DFT results

r2SCAN+rVV10 run on (100) surface of Si0.5Ge0.5 whose dimers each carry OH on silicon and H on germanium, on alternate sides of the row, etch step (*GeH)(*Si)2Si(OH) + H2O(g) + H2O(g) → (*GeH)(*Si)Si(OH)2 + *SiH + H2O(g) (H2O breaking the Si-Si back bond, with a second H2O as the proton's relay), central Si, starting bonds to O/Si/Si/Ge = 1.66/2.35/2.36/2.47 Å, dissociation of the 2.36 Å bond, 1.22 nm² per cell (remark: one random arrangement of the alloy) finished: change in outward dipole moment per cell from the initial surface to the transition state = 0.28 e Å, change in outward dipole moment per cell after the reaction step and removal of any gaseous product, relative to the surface before the step = -0.01 e Å
r2SCAN+rVV10 run on (101) surface of α-cristobalite SiO2 with a single-silanol density of 4.9 nm⁻², etch step (*NH)2(*O)SiF + HF(g) + NH3(g) → (*NH)2SiF2 + *OH + NH3(g) (HF breaking the Si-O back bond, with NH3 as the proton's relay; NH in place of two of the site's O neighbours), simulation cell of 1.63 nm² finished: change in outward dipole moment per cell after the reaction step and removal of any gaseous product, relative to the surface before the step = 0.06 e Å
r2SCAN+rVV10 run on (111) surface of silicon with every outermost atom terminated by a single hydrogen atom, etch step (*Si)3SiH + NF2(g) → (*Si)3Si• + NHF2(g) (NF2• taking H), simulation cell of 1.15 nm² finished: change in outward dipole moment per cell from the initial surface to the transition state = -0.18 e Å, Hirshfeld charge on the reacting Si atom at the transition state = 0.04 e, Hirshfeld charge on the reacting H atom at the transition state = -0.03 e, Hirshfeld charge on the reacting N atom at the transition state = 0.10 e, change in outward dipole moment per cell after the reaction step and removal of any gaseous product, relative to the surface before the step = 0.00 e Å
r2SCAN+rVV10 run on β-Si3N4(0001) with 6.0 NH2 and 6.0 NH per nm², reaction N-H* + Ta(NtBu)(NEt2)3 → N-Ta(NHtBu)(NEt2)3* (addition across a double bond), 1.50 nm² cell finished: change in the outward cell dipole on forming the adsorbed products, relative to the surface before the step = 0.02 e Å
r2SCAN+rVV10 run on bare surface of noncrystalline Al2O3, etch step CH3Cl(g) → CH3 (on 1 O) + Cl (on 1 Al), with the surface's O-Al and O-Al formed, and O-Al parted (CH3Cl breaking its C-Cl bond), simulation cell of 1.11 nm² (remark: one patch of a glass that a learned potential made) finished: dipole change Δμ per cell along the outward surface normal (adsorbed-product state minus starting surface) = -0.31 e Å
r2SCAN+rVV10 run on pristine (110) facet of rutile-phase GeO2, etch step Br2(g) → Br (on 1 Ge) + Br (on 1 O) (Br2 breaking its Br-Br bond), simulation cell of 1.07 nm² (remark: may be too low, as electrons may enter the slab's coarsely sampled conduction band; sensitive to the slab's thickness) finished: change in outward dipole moment per cell from the initial surface to the transition state = 0.12 e Å
r2SCAN+rVV10 run on (110) surface of germanium with every outermost atom terminated by a single hydrogen atom, etch step (*Ge)(*GeH)2GeF + HF(g) + HF(g) → (*GeH)2GeF2 + *GeH + HF(g) (HF breaking the Ge-Ge back bond, with a second HF as the proton's relay), simulation cell of 1.36 nm² finished: change in outward dipole moment per cell after the reaction step and removal of any gaseous product, relative to the surface before the step = -0.27 e Å
r2SCAN+rVV10 run on bare HfO2(-111) (monoclinic), reaction GaMe3 → GaMe2* + Me* (dissociative adsorption), in-plane supercell area of 1.31 nm² (remark: the saddle may be that of another motion) finished: change in outward dipole moment per cell from the initial surface to the transition state = 0.15 e Å
r2SCAN+rVV10 run on otherwise clean GaP(110) surface, reaction CH3* + H* → CH4(g) (recombinative desorption) at two top atoms that face each other across a trough (Ga-CH3 and P-H), in-plane supercell area of 1.25 nm² finished: change in outward dipole moment per cell from the initial surface to the transition state = 0.10 e Å, outward dipole moment change Δμ per cell after the reaction step, relative to the surface before it, excluding any gas-phase product = -0.07 e Å
r2SCAN+rVV10 run on hydroxylated MgO(111), with 13.1 bridging OH per nm², reaction O-H* + SiH3(NiPr2) → O-SiH3* + HNiPr2 (first ligand exchange), in-plane supercell area of 0.91 nm² finished: outward dipole moment change Δμ per cell after the reaction step, relative to the surface before it, excluding any gas-phase product = -0.39 e Å
r2SCAN+rVV10 run on H-covered AlN(0001)-2×2 with N adatoms, neutral As atom on N's site, in-plane supercell area of 1.00 nm² (remark: includes a rearrangement of the surface) finished: change in the cell's outward dipole (with As in an adatom's place, from the slab with As in the sixth atomic layer) = -0.29 e Å, change in the cell's outward dipole (with As in the second atomic layer, from the slab with As in the sixth atomic layer) = -0.12 e Å, change in the cell's outward dipole (with As in the fourth atomic layer, from the slab with As in the sixth atomic layer) = -0.01 e Å
r2SCAN+rVV10 run on otherwise clean AlAs(110) surface, reaction H* + H* → H2(g) (recombinative desorption) at two bonded surface atoms (Al-H and As-H), in-plane supercell area of 1.36 nm² finished: change in outward dipole moment per cell from the initial surface to the transition state = 0.00 e Å, outward dipole moment change Δμ per cell after the reaction step, relative to the surface before it, excluding any gas-phase product = 0.03 e Å